surface-hydroxylated m-HfO2(001) (7.6 OH_br/nm²), C atom (in C2H5Zn; bonded to 2 H, C and Zn) of the adsorbed product of the step O-H* + ZnEt2 → O-ZnEt* + C2H6, adsorption density 0.95 nm⁻² by r²SCAN ΔSCF on r²SCAN+rVV10 geometries (remark: not checked against measurements; the product may have lower forms) -> core-level C 1s binding-energy shift (relative to C bonded to 2 H, C and Zn in gaseous ZnEt2) -1.03 eV, initial-state part of the C 1s shift (relative to C bonded to 2 H, C and Zn in gaseous ZnEt2) 0.00 eV, final-state (screening) part of the C 1s shift (relative to C bonded to 2 H, C and Zn in gaseous ZnEt2) -1.03 eV
wurtzite ZnS alloyed with Cd at 4.17% of the cation sites, unstressed, one Zn46Cd2S48 SQS, +P to −P along the lowest unconstrained path located, 48 f.u. switched by r²SCAN (remark: not checked against measurements) -> switching barrier 78.4 meV per formula unit
amorphous Ta2O5 with 4.7 OH groups/nm², C atom (in C8H19N2Ta; bonded to N and 3 C) of the adsorbed product of the step O-H* + O-Ta(NtBu)(NEt2)2* → (O)2Ta(NtBu)(NEt2)* + HNEt2 (earlier: Ta(NtBu)(NEt2)3 binds at O-H and loses NEt2 as HNEt2), adsorption density 0.79 nm⁻² by PBEsol ΔSCF on r²SCAN+rVV10 geometries (remark: not checked against measurements; one small patch, and a learned potential made the glass; the surface is metastable, as it has a lower form; the product may have lower forms) -> core-level C 1s binding-energy shift (relative to C bonded to N and 3 C in gaseous Ta(NtBu)(NEt2)3) -0.70 eV
the reaction Rh(CH2CHCHCH2)(Cp)* → Rh(CH2CHCHCH2)* + (Cp)* on Rh(111) precovered with 10.2 O per nm², 1.57 nm² cell by harmonic transition-state theory on rev-vdW-DF2 (remark: this method missed its lab check on clean surfaces' barriers; the saddle has no imaginary mode on a rigid slab; may be too fast, as any rise to the separated fragments isn't counted) -> log10 of the reaction probability per collision from the gas (300 °C, if the layer doesn't block it) 0.0
HfO2:Sn (Pca2₁, Sn on 6.25% of cation sites), (111) film, -2% biaxial strain, Hf30Sn2O64 SQS cell, homogeneous polarization switching with polar and spacer layers interchanged by r²SCAN (remark: not checked against measurements; another path to the same state is lower) -> switching barrier 53.8 meV per formula unit
SiO2(101) (α-cristobalite, 4.9 single silanols/nm²), band of the bend of OH bonded to Si (mixed with the Si-O stretch of OH bonded to Si; motion of the slab's own bonds; the lower in wavenumber of 2 such; 4 modes per cell) at the reacting site after the step O-MoOCl3* + H2O → O-MoOCl2(OH)* + HCl (earlier: MoOCl4 binds at O-H and loses Cl as HCl), cell area 1.6 nm² by PBEsol (remark: not checked against measurements; the product may have lower forms) -> infrared intensity (per cell, field normal to the surface) 280 km/mol
Si(111), with one Br on each top Si atom, etch step (*Si)3SiBr + H2O(g) → (*Si)3Si(OH) + HBr(g) (H2O replacing Br), 1.15 nm² cell by r²SCAN+rVV10 (remark: its k-points omit Γ, so the gap may be too wide) -> lowest unoccupied level of the slab (after the step, with any gaseous product gone, relative to vacuum) -4.37 eV
3C-SiC, Bi(Si) center, charge state +1 by r²SCAN + T-matrix (remark: not checked against measurements; the defect's scattering is probably a little low; a charged defect's resonance can depend on the cell's size) -> lowest resonant phonon-scattering frequency (sharp or broad, from the scattering phase shifts) 3.6 THz
the gas-phase dissociative electron attachment e⁻ + Se(OiPr)2 → Se(OiPr)⁻ + OiPr by PBE0-D3(BJ)//ωB97X-D3(BJ) (remark: not checked against measurements) -> thermochemical threshold energy at 0 K 0.61 eV
Si4O5N2 on (001) silicon, Si atom (bonded to 2 O at 1.66 to 1.75 Å, 1 N at 1.72 Å and 1 Si at 2.58 Å; 1.8 Å from the defect's centre; 1.3 Å into the amorphous Si4O5N2 from the interface) at an N vacancy (charge +1; 0.4 Å into the amorphous Si4O5N2 from the interface) in a stack by HSE06 ΔSCF (remark: atoms' shifts narrowly missed their lab check; one small model of the interface; atoms move off their sites; the frozen core made Si's shifts 12% too large in test molecules) -> core-level Si 2p binding-energy shift (relative to the same atom without the defect) 0.61 eV
W(110) with no preadsorbed species, band of the Mo-O stretch of O bonded to Mo and two W (mixed with the symmetric W-O stretch of O bonded to Mo and two W; one mode per cell) at the reacting site after the step MoO2Cl2 → MoO2Cl* + Cl*, cell area 1.1 nm² by rev-vdW-DF2 (remark: such values missed their lab check in r2SCAN+rVV10; the product may have lower forms) -> harmonic wavenumber 526 cm-1
a single Nb adatom on Mg(0001) by r²SCAN+rVV10 (remark: this method missed its lab check on barriers) -> hopping diffusion barrier in the easiest direction 0.044 eV
SiO2/Si0.75Ge0.25(001) interface with the Si0.75Ge0.25 strained to Si, Si dangling bond (backed by two Si and one Ge, a centre of the Pb family) near the interface, 0.9 Å into the Si0.75Ge0.25 from interface 1, total charge 0, reaction: Si-H + NH3 → Si-NH2 + H2 by r²SCAN + harmonic transition-state theory (remark: one path at one site in one model; only H's modes are counted, with one too many at the saddle; no tunnelling; not checked against measurements) -> kinetic isotope effect on the forward rate, hydrogen over deuterium (at 125 °C) 1.9, kinetic isotope effect on the forward rate, hydrogen over deuterium (at 400 °C) 1.4, kinetic isotope effect on the reverse rate, hydrogen over deuterium (at 125 °C) 0.9, kinetic isotope effect on the reverse rate, hydrogen over deuterium (at 400 °C) 1.1
alpha-Al2O3 (R-3c), Zn(Al)-C(Al) complex, charge +3, spin 3/2, about C3 symmetry, nucleus: O with 4 Al at 1.83 to 2.04 Å, 2.72 Å from the atom with the most spin, mean of 3 alike by DD-PBE0 on HSE06 geometries (remark: a state with opposed spins is lower; the ground state is unsure) -> isotropic ¹⁷O hyperfine coupling a -1.19 MHz, axial ¹⁷O hyperfine coupling b (A∥ = a + 2b) -1.28 MHz, quadrupole coupling eQVzz/h of ¹⁷O 1.79 MHz, net spin on the atom (in its Voronoi cell) 0.021 electrons
unfunctionalized MgO(100), ordered monolayer of the phosphonic acid C8H19O3P (R-PO(OH)2 → RPO3H* + H*, R = octyl, H* on a surface anion), 4.55 molecules/nm², 2 per cell by r²SCAN+rVV10 on rev-vdW-DF2 geometries (remark: not checked against measurements; protons moved, so the layer isn't quite the equation's product; the molecules pull a cation off the surface, and may etch it) -> reaction energy per molecule (from the uncoated surface and the gas, negative if favourable) -3.46 eV
amorphous In-Ga oxide (In:Ga = 3:1), O atom (bonded to 2 In and 2 Ga at 1.96 to 2.26 Å), defect-free, quenched sample 5 by r²SCAN (remark: such values missed their lab check; a learned potential made the glass; the sign means little, as η is near 1) -> quadrupole coupling C_Q of ¹⁷O -2.71 MHz, field-gradient asymmetry η 0.93